With r²SCAN, we obtain for Co3Ni3Ir (P63/m) an average Bader volume of Co of 10.1 Å³, an average Bader volume of Ni of 10.8 Å³ and an average Bader volume of Ir of 16.4 Å³.

Calculations on Ta3Rh4Cu (Pmma) with r²SCAN yield an average Bader volume of Ta of 13.3 Å³, an average Bader volume of Rh of 16.9 Å³ and an average Bader volume of Cu of 11.8 Å³.